Simulation summary

DFT-r2SCAN run on rhombohedral ScPdCuNi3 in R3m finished: D_calc = 8.445 g/cm³, mean distance to the closest neighbouring atom = 2.516 angstrom, a-axis lattice constant = 4.762 angstrom, c-axis length = 11.74 angstrom, average distance from Ni to its 6 nearest neighbors = 2.385 angstrom, average distance from Cu to its 6 nearest neighbors = 2.392 angstrom
AM05 run on orthorhombic LaFeAl4(001) in Pmma, film 20.7 angstroms in thickness (remark: doubtful: it includes the strain energy of another functional's geometry) finished: surface energy γ = 1.33 J/m²
DFT (LDA) run on HfTi7N8 in Cmmm, neutral N interstitial, 32-atom cell, from the pure elements (remark: doubtful: it includes the strain energy of another functional's geometry) finished: energy of formation = 2.64 eV
DFT-PBEsol run on monoclinic NbPt6Ni2(100) in C2/m, film 11.0 angstroms in thickness finished: surface energy γ = 2.14 J/m²
r2SCAN+D3(BJ) run on hexagonal NbTe2 in P-6m2, two-dimensional (2D) nanosheet, 2-layer finished: calculated electronic band gap = 0.00 eV [measured: bulk NbTe2 (C2/m): band gap = 0 eV (a metal, no gap)]
DFT (LDA) run on orthorhombic GaAl5Sb6 in Pmm2, neutral antisite aluminum on the gallium sublattice (AlGa), supercell of 48 atoms finished: calculated maximum gap around the Fermi energy = 0.928 eV, calculated energy gap between occupied and unoccupied states = 0.928 eV
PBEsol+DMFT run on Rb2CoS2 in Ibam, P substituting for S, 25% P (remark: not the ground state) finished: maximum dynamically screened moment of a d shell in the paramagnetic state = 1.167 Bohr magnetons, maximum instantaneous local moment of a d shell = 1.696 Bohr magnetons
DFT-PBEsol run on Fe3CoNi, (11-20) slab, thickness ≈ 7 Å, Mn substituted for the outermost Fe finished: vacuum work function = 4.01 eV
DFT-PBEsol run on RuWO5 in Amm2, under -0.75% of biaxial strain in the (100) plane (on the ordered crystal's own axes) finished: a-axis lattice constant = 3.737 angstrom, b lattice parameter = 3.880 angstrom, c-axis length = 12.20 angstrom
DFT-r2SCAN run on alpha-NbPd3 finished: DOS within ~0.4 eV of EF = 0.477 states/eV per atom
DFT-r2SCAN run on TiNbCN in P-6m2, neutral N vacancy (next to 5 Ti), 36-atom cell finished: DOS within ~0.4 eV of EF = 0.454 states/eV per atom
DFT (LDA) run on Ti6Sn2O in Fm-3m, (111) surface, 4.8 Å film (remark: doubtful: it includes the strain energy of another functional's geometry) finished: surface energy γ = 1.96 J/m²
OFR2 run on tetragonal BaZn3Ga in I4mm, neutral missing gallium atom (VGa), 25-atom host supercell, chemical potentials taken from the elemental phases (remark: doubtful: it includes the strain energy of another functional's geometry) finished: energy of formation = 1.01 eV
r2SCAN+SOC run on tetragonal Hf5N4 in I4/m (remark: doubtful: it includes the strain energy of another functional's geometry) finished: formation energy per atom = -1.70 eV/atom
TASK run on orthorhombic Mg2Rh3Si in Cmmm finished: DOS within ~0.4 eV of EF = 0.218 states/eV per atom
MS-B86bl run on MnP-type VS finished: DOS within ~0.4 eV of EF = 0.811 states/eV per atom